Simulation summary

Formula	Symmetry	Functional	Remark	Magnetization M [μB/atom]	measured
Ba2LuBiO6	R-3	r2SCAN	-	0.0	-
Hf4CN3	R-3m	r2SCAN	-	0.0	-
Li2SnSiS4	No. 121	r2SCANh	-	0.0	-
NbV2C	No. 12	r2SCAN	-	0.0	-
BeHgSn2As4	No. 121	r2SCAN+rVV10	-	0.0	-
YAuIn2	No. 139	r2SCAN	-	0.0	-
Ag2CdSiTeS3	Cm	r2SCAN	-	0.0	-
Ba3Pd2Au3	P-62m	r2SCAN	-	0.0	-
TaTe2	No. 194	LDA	-	0.0	-
Sb4TeSe2	No. 166	r2SCAN+D4	-	0.0	-
MgAg6In2	P42/mnm	r2SCAN	-	0.0	-
PdTeSe	No. 156	rev-vdW-DF2	-	0.0	-
RbAg3Al2	P6/mmm	r2SCAN	-	0.0	-
TaMo8	I4/mmm	r2SCAN	-	0.0	-
AgHg2AlTe4	No. 82	r2SCAN+rVV10	-	0.0	-
DyZr2	Cmcm	r2SCAN	4f moments left out	0.0	-
Bi2MoO6	Pca21	r2SCANh	-	0.0	-
ilmenite-type ZnMnO3	-	r2SCAN+U	-	0.6	-
Mn7GaN2	No. 123	r2SCAN	the magnetic order is undecided	1.0	Mn3.5Ga0.5N (alloy, perovskite, Pm-3m): saturation moment per atom = 0.143 μB (0 K)
Ca3Cu2Al7	No. 166	r2SCAN	-	0.0	-
TlGeS	No. 166	vdW-DF3-opt2	-	0.0	-
Pr2Pt3Si5	Ibam	r2SCAN	4f moments left out	0.0	-
HgZnTeSe	No. 160	r2SCAN+rVV10	-	0.0	-
Zr3GeO8	No. 121	r2SCAN	-	0.0	-